We ran HSE12s on the In1 V2 (100) surface [I4/mmm, tetragonal] (7.9 Å thick film) and found that its computed band gap is 0.00 eV.
When the Fe3 Hf2 Sn1 (10-10) surface [P63/mmc, hexagonal] (13.1 Å thick film) is calculated with r2SCAN, the work function is 3.95 eV.
We ran HSE06+D3 on a sheet of Ga2 Te5 [Cmc21, orthorhombic] (1 monolayer) and found that its ionization energy is 5.30 eV.
We ran PBEsol on Ag14 Ga1 Ge1 [Amm2, orthorhombic] and found that its density of states within about 0.4 eV of the Fermi level is 0.288 states/eV per atom.
We ran MGGAC on a neutral arsenic vacancy (VAs) in As2 Ba1 Ge1 O8 [C2/m, monoclinic] (36-atom supercell) and found that its net spin moment of the cell is 1.001 μB and its largest spin moment on one atom is 0.688 μB.
When the (11-20) surface of SrLaCu2Sb2 [P-3m1] (6.6 Å film) is calculated with PBEsol, the work function is 3.40 eV.
We ran HSE12s on the Al1 Ni1 Pd1 Rh1 (110) surface [F-43m, cubic] (4.2 Å thick film) (remark: doubtful: it includes the strain energy of another functional's geometry) and found that its surface energy is 1.16 J/m².
When Mn1 O6 Y2 Zn1 [C2/m, monoclinic] is calculated with PBEsol+DMFT, the largest lasting moment of a d shell in the paramagnet is 2.945 μB and the largest instantaneous moment of a d shell is 3.147 μB.
We ran AM05 on Au2Cu [I4/mmm] (remark: doubtful: it includes the strain energy of another functional's geometry) and found that its formation energy is -0.03 eV per atom.
When Al1 As5 Ga7 P3 [Cm, monoclinic] is calculated with LDA, the computed widest gap near the Fermi level is 0.834 eV and the computed gap between filled and empty levels is 0.834 eV.
When CoPt2Ni [Pmm2] is calculated with r2SCAN, the magnetic moment is 0.92 μB per atom.
We ran r2SCAN+rVV10 on a tantalum-on-cobalt substitution (TaCo) in B1 Co2 [I4/mcm, tetragonal] (substitution level 1/16) and found that its density of states within about 0.4 eV of the Fermi level is 0.645 states/eV per atom, its spin polarisation near the Fermi level is -46.06 %, its net spin moment of the cell is 17.39 μB and its largest spin moment on one atom is 1.645 μB.
We ran HSE06+D3(BJ) on Sb substituting for S (site 2 of 3) in Ga8Te5S3 [P3m1] (1 in 9) (remark: doubtful) and found that its net spin moment of the cell is 1 μB.
We ran TM on N3 Ta2 V1 [R32, rhombohedral] and found that its volume is 10.1 Å³ per atom.
When a neutral silicon vacancy (Vac_Si) (site 3 of 6) in Co3 Ni1 Si6 V2 [R3m, rhombohedral] (36-site supercell, all Δμ = 0 relative to the elemental phases) is calculated with r2SCAN, the formation energy is 3.32 eV.
We ran LAK on a platinum-on-palladium substitution (PtPd) in Cs2 Pd1 Sb2 [C2/c, monoclinic] (substitution level 1/6) (remark: doubtful: it includes the strain energy of another functional's geometry) and found that its substitution energy is -0.23 eV.
When a neutral native tellurium interstitial (Te_i) in Se2 Ta1 Te2 Zr1 [P-3m1, trigonal] (24-site supercell, all Δμ = 0 relative to the elemental phases) is calculated with MS2 (remark: doubtful: it includes the strain energy of another functional's geometry), the formation energy is 1.67 eV.
When a neutral Te-on-Sc antisite (site 1 of 2) in Sc4C2SbTe [P-6m2] (32-atom cell) is calculated with r2SCAN, the mean outward shift of the defect site's first shell of neighbours is 0.082 Å and the largest shift of a host atom is 0.098 Å.
When the Al5 As1 P2 Sb2 (11-20) surface [R3m, rhombohedral] (8.2 Å thick film) is calculated with PBEsol, the electron affinity is 4.36 eV.
We ran MACE-MPA-0 (machine-learned potential) on the Fe2 Ir1 Rh6 (001) surface [C2/m, monoclinic] (6.4 Å thick film) and found that its surface energy is 2.00 J/m².
We ran r2SCAN+D3(BJ)+SOC on a neutral bismuth-on-lanthanum antisite (BiLa) (site 4 of 5) in Bi1 La14 Mg1 [P4/mmm, tetragonal] (32-site supercell, all Δμ = 0 relative to the elemental phases) (remark: doubtful: it includes the strain energy of another functional's geometry) and found that its formation energy is -1.86 eV.
When a platinum-on-copper substitution (PtCu) in Heusler TiCu2Al (substitution level 1/16) is calculated with r2SCAN (remark: doubtful), the substitution energy is -1.75 eV.
We ran r2SCAN on an antimony-on-sulfur substitution (SbS) (10-fold site) in Bi2 O2 S3 Sr2 [C2/m, monoclinic] (substitution level 1/9) and found that its net spin moment of the cell is 1 μB and its largest spin moment on one atom is 0.482 μB.
When the Ga2 O7 Si2 (110) surface [C2/m, monoclinic] (4.8 Å thick film) is calculated with r2SCAN+D4, the ionization energy is 8.15 eV.
When a tin-on-vanadium substitution (Sn_V) in Ag1 Cs2 S4 V1 [Fddd, orthorhombic] (16.7% Sn doping) is calculated with HSE06, the net spin moment of the cell is 1 μB and the largest spin moment on one atom is 0.109 μB.
We ran MACE-MPA-0 (machine-learned potential) on Sb2 Sc6 W1 [P-62m, hexagonal] and found that its bulk modulus is 60 GPa.
We ran mBEEF on a neutral nickel vacancy (VNi) (7-fold site) in Ni3 Si2 Sr1 [P63/mmc, hexagonal] (36-atom supercell) and found that its density of states within about 0.4 eV of the Fermi level is 0.449 states/eV per atom.
When Bi substituting for Sn in Mg3RuPd2Sn3 [P-62m] (1 in 9) is calculated with TM (remark: doubtful: it includes the strain energy of another functional's geometry), the substitution energy is 0.81 eV.
We ran r2SCAN+SOC on the Mg2 Rh2 Si1 (100) surface [P4/mbm, tetragonal] (12.1 Å thick film) and found that its work function is 3.72 eV.
When a lead-on-gallium substitution (Pb_Ga) (next to 6 Ga and 6 V) in C2 Ga2 Mn1 V3 [P3m1, trigonal] (25% Pb doping) is calculated with PBEsol+DMFT, the largest lasting moment of a d shell in the paramagnet is 1.050 μB and the largest instantaneous moment of a d shell is 2.168 μB.
When Sc2HfIr2 [P-3m1] is calculated with HSE06, the density of states within about 0.2 eV of the Fermi level is 0.485 states/eV per atom.
When Cs4Na2Li2TeSe3 [Fmm2] is calculated with PBEsol, the mean distance from Se to its 4 nearest neighbours is 2.842 Å.